DFT results

r2SCAN+rVV10 and r2SCAN predicts that MgHgSe2 (Pna21) has a wavenumber ν̃ of the most intense IR line of 291 1/cm, an intensity of the strongest IR band of 150 km/mol, a sum of IR intensities of 937 km/mol and a highest LO frequency of the IR-active modes of 316 1/cm.
r2SCAN+rVV10 predicts that HgCdSe2 (Cm) (remark: may be too low, without LO-TO splitting) has a maximum phonon frequency of 194 1/cm.
r2SCAN gives barium zinc fluoride (BaZnF₄) (Pnma) (remark: without LO-TO splitting) a highest phonon wavenumber at q = 0 (without LO–TO splitting) of 517 1/cm.
r2SCAN predicts that sillenite Bi₁₂TiO₂₀ has a wavenumber ν̃ of the most intense IR line of 305 1/cm, an intensity of the strongest IR band of 6936 km/mol, a sum of IR intensities of 35135 km/mol and a highest LO frequency of the IR-active modes of 688 1/cm.
r2SCAN predicts that Sr₂Ag₂SeSF₂ (P4mm) has a low-frequency dielectric constant of 17.2.
r2SCAN+U predicts that SrMgCr(PO₄)₂ (P1̄) (at 600 K) has a third-order force as a percentage of the second-order force for classical thermal displacements of 19, a percentage contribution of four-phonon processes to the scattering of heat-carrying phonons of 30 and a coherences' conductivity κ_C as a percentage of total lattice thermal conductivity of 48.
r2SCAN predicts that CsGa3 (I-4m2) (at 600 K) has a cutoff frequency for 50% of the phonon heat transport in 100 nm grains of 39 1/cm and a cutoff frequency for 90% of the phonon heat transport in 100 nm grains of 88 1/cm.
r2SCAN + SOC gives mobile electrons in double perovskite Ba₂DyNbO₆ a maximum PF/τ at room temperature of 36 ×10¹⁰ W/(m K² s), a maximum PF/τ at 600 K of 72 ×10¹⁰ W/(m K² s) and a maximum PF/τ at 900 K of 100 ×10¹⁰ W/(m K² s).
r2SCAN predicts that Sm₂O₂S (P3̄m1) (at 600 K) has a heat-carrier mean free path (median) of 32 nm, a median v_g (heat carriers) of 2.7 km/s and a median phonon lifetime (heat-carrying modes) of 11 ps.
HSE06 + SOC gives p-type conduction in platinum sulfide (PtS) (P4₂/m) a S at carrier concentration 1e+18 cm⁻³ and T = 300 K of 686 uV/K, a S at carrier concentration 1e+19 cm⁻³ and T = 300 K of 490 uV/K, a S at carrier concentration 1e+20 cm⁻³ and T = 300 K of 305 uV/K and a S at carrier concentration 1e+21 cm⁻³ and T = 300 K of 135 uV/K.
r2SCAN gives intermetallic LaRhIn₅ (P4/mmm) a ρ(300 K) of 14.0 micro-ohm cm.
r2SCAN gives intermetallic HfNiAu (I4mm) a phonon cutoff energy of 24 meV.